According to LAK, Al on N's site in a stack of monoclinic HfO2(010) between TiN(001) electrodes with 7.5 more O per nm² (in the electrode's outer plane at interface 1, at a site bonded to 5 Ti, 9.4×10¹³ per cm²) (remark: one site in one model; the defect moves or rebonds away from this site; includes another atom's leaving its site; includes a wider rearrangement of the stack; only its sign was checked against measurements) has a shift of the metal/oxide barrier for electrons (positive toward higher effective work function) of -0.27 eV.